Simulation summary

Task: estimate the PET-OMAD-S (machine-learned potential) result for AuCu2 in P-3m1, No. 164 (-1% uniaxial strain along [0001]) (remark: without LO-TO splitting).
Answer: ω_max(Γ) 242 cm^-1

Task: estimate the r²SCAN result for GeBiSbTe4 in C2/m, No. 12 (-0.5% biaxial strain in the (010) plane) (remark: doubtful: the average over energy may be far from the value at the Fermi level itself, and can even change the other way).
Answer: density of electronic states g(E) within roughly 0.4 eV on either side of the Fermi level 0.416 states/eV per atom

Task: estimate the GGA-PBE result for KInTe2 in I4/mcm, No. 140 (+4.5% biaxial strain in the (110) plane).
Answer: ε_zz (z normal to the (110) plane) -2.190 %

Task: estimate the GFN1-xTB (tight binding) result for ordered Ga0.25Al0.75As in Amm2, No. 38 (+1.2% biaxial strain in the (100) plane).
Answer: ΔE vs. the undeformed cell 2.314 meV atom⁻¹ and half-trace of the in-plane stress tensor (compression negative) 1.386 GPa

Task: estimate the SevenNet-0 (machine-learned potential) result for ScMnNi2P2 in Pmn2_1, No. 31 (remark: without LO-TO splitting).
Answer: ω_max(Γ) 357 cm^-1

Task: estimate the GFN1-xTB (tight binding) result for GeSi5N8 in R-3m (at 3 GPa) (remark: doubtful).
Answer: harmonic average of the effective mass of holes over crystal directions 3.221 m_0

Q: What does GGA-PBE give for an atomically thin sheet of V2O5 (+2.4% uniaxial strain along a shortest lattice vector, other dimensions held)?
A: The electron affinity (EA) is 6.70 eV.

Task: estimate the GGA-PBE result for ordered AlP0.5As0.5 in R3m, No. 160 (on the lattice of Al2PSb).
Answer: mean nearest-neighbour (NN) spacing 2.515 Å and average distance from the As site to its 4 nearest neighbors 2.566 Å